First-principles data

* In-Zn-O in the amorphous phase (In:Zn at. ratio 2:1), O atom (bonded to 3 In at 2.05 to 2.12 Å), quenched structure 3, no defects: r2SCAN with semicore states (remark: such values missed their lab check; a learned potential made the glass) ¹⁷O quadrupole coupling C_Q (eQV_zz/h) 3.88 MHz
* amorphous Ga<sub>2</sub>O<sub>3</sub> (a-Ga<sub>2</sub>O<sub>3</sub>), O atom (bonded to 4 Ga; 3.25 Å from the defect) at an O vacancy holding one H (charge -1; as H on metal; the missing O was bonded to 3 Ga; nearest metals Ga at 2.0 Å, Ga at 2.0 Å, Ga at 2.6 Å, Ga at 2.7 Å and Ga at 3.0 Å): HSE06 on r2SCAN geometries (remark: such values missed their lab check; a learned potential made the glass; metals trap two of the electrons) ¹⁷O quadrupole coupling C_Q (eQV_zz/h) 2.52 MHz
* amorphous Ga-Zn oxide (Ga:Zn = 1:2), O atom (bonded to 2 Ga and 1 Zn; 2.57 Å from the defect) at interstitial H (charge -1; as H on metal; nearest metals Zn at 1.7 Å, Zn at 1.7 Å, Zn at 2.6 Å, Ga at 2.7 Å and Zn at 2.7 Å): HSE06 on r2SCAN geometries (remark: such values missed their lab check; a learned potential made the glass; usually not the lowest form at this charge) ¹⁷O quadrupole coupling C_Q (eQV_zz/h) 5.92 MHz
* amorphous In-Ga oxide (In:Ga = 1:5), O atom (bonded to 1 In and 2 Ga; 3.28 Å from the defect) at an O vacancy with two H 4.2 and 7.2 Å away (charge +2; as one H on metal and a hydroxyl; the missing O was bonded to 3 Ga; the metals nearest to the vacant site are Ga at 1.9 Å, Ga at 2.2 Å, Ga at 2.3 Å, Ga at 3.0 Å and Ga at 3.0 Å): LAK on r2SCAN geometries (remark: such values missed their lab check; a learned potential made the glass) ¹⁷O quadrupole coupling C_Q (eQV_zz/h) 5.04 MHz
* non-crystalline In–Ga–Zn oxide with [In]:[Ga]:[Zn] = 3:2:1, O atom (neighbours Ga at 1.82 Å (which has 4 O), Ga at 1.88 Å (5 O), In at 2.10 Å (6 O); 3.42 Å from the defect) at an O vacancy holding two H (charge 0; as two H on metals; the missing O was bonded to 3 In and 1 Ga; nearest metals In at 2.1 Å, Ga at 2.2 Å, In at 2.4 Å, In at 2.4 Å and Ga at 3.7 Å): HSE06 on r2SCAN geometries (remark: such values missed their lab check; a learned potential made the glass; the sign means little, as η is near 1) ¹⁷O quadrupole coupling C_Q (eQV_zz/h) 3.93 MHz, asymmetry parameter of the nuclear quadrupole interaction 0.87
* non-crystalline In–Ga–Zn oxide with [In]:[Ga]:[Zn] = 3:1:1, O atom (bonded to 3 In; to 3 In and 1 Ga without the defect; 2.77 Å from the defect) at an O vacancy holding one H (charge +1; as H on metal; the missing O was bonded to 4 In; nearest metals In at 2.1 Å, In at 2.2 Å, In at 2.6 Å, In at 2.6 Å and In at 3.7 Å): HSE06 on r2SCAN geometries (remark: such values missed their lab check; a learned potential made the glass) ¹⁷O quadrupole coupling C_Q (eQV_zz/h) 4.63 MHz
* amorphous Ga-Zn oxide (Ga:Zn = 1:1), O atom (bonded to 2 Ga and 2 Zn; to 2 Ga and 1 Zn without the defect; 3.39 Å from the defect) at an O vacancy holding one H (charge -1; as H on metal; the missing O was bonded to 2 Ga and 1 Zn; nearest metals Ga at 1.2 Å, Ga at 1.8 Å, Zn at 2.1 Å, Ga at 3.4 Å and Ga at 3.7 Å): LAK on r2SCAN geometries (remark: such values missed their lab check; a learned potential made the glass; metals trap two of the electrons) ¹⁷O quadrupole coupling C_Q (eQV_zz/h) 2.83 MHz
* In-Zn-O in the amorphous phase (In:Zn at. ratio 1:1), O atom (bonded to 4 Zn; 2.00 Å from the defect) at an O vacancy (charge +2; the missing O was bonded to 1 In and 2 Zn; nearest metals Zn at 2.0 Å, Zn at 2.1 Å, In at 2.2 Å, Zn at 3.4 Å and Zn at 3.6 Å): LAK on r2SCAN geometries (remark: such values missed their lab check; a learned potential made the glass) ¹⁷O quadrupole coupling C_Q (eQV_zz/h) 0.69 MHz
* Ga-Zn-O in the amorphous phase (Ga:Zn at. ratio 2:1), O atom (bonded to 1 Ga and 2 Zn; 3.71 Å from the defect) at an O vacancy (charge 0; the missing O was bonded to 2 Ga and 1 Zn; nearest metals Zn at 1.3 Å, Ga at 1.6 Å, Ga at 2.8 Å, Ga at 3.2 Å and Ga at 3.5 Å): LAK on r2SCAN geometries (remark: such values missed their lab check; a learned potential made the glass; includes a lasting rearrangement of the glass) ¹⁷O quadrupole coupling C_Q (eQV_zz/h) 4.16 MHz
* In-Ga-O in the amorphous phase (In:Ga at. ratio 2:1), O atom (bonded to 2 In and 2 Ga; 3.35 Å from the defect) at an O vacancy (charge +2; the missing O was bonded to 2 In and 1 Ga; nearest metals Ga at 2.6 Å, In at 2.6 Å, In at 2.8 Å, In at 3.2 Å and In at 3.4 Å): r²SCAN (remark: such values missed their lab check; a learned potential made the glass; includes a lasting rearrangement of the glass) ¹⁷O quadrupole coupling C_Q (eQV_zz/h) 2.63 MHz, asymmetry parameter of the nuclear quadrupole interaction 0.88
* non-crystalline In–Ga–Zn oxide with [In]:[Ga]:[Zn] = 2:3:1, O atom (bonded to 1 In and 2 Ga; 3.22 Å from the defect) at an O vacancy (charge +2; the missing O was bonded to 2 In and 2 Ga; nearest metals Ga at 2.1 Å, In at 2.3 Å, Ga at 2.4 Å, In at 2.7 Å and Ga at 3.3 Å): r²SCAN (remark: such values missed their lab check; a learned potential made the glass) ¹⁷O quadrupole coupling C_Q (eQV_zz/h) 5.37 MHz, asymmetry parameter of the nuclear quadrupole interaction 0.19
* In-Zn-O in the amorphous phase (In:Zn at. ratio 1:2), O atom (bonded to 4 Zn at 1.90 to 2.10 Å), quenched structure 5, no defects: LAK on r2SCAN geometries (remark: such values missed their lab check; a learned potential made the glass) ¹⁷O quadrupole coupling C_Q (eQV_zz/h) 1.81 MHz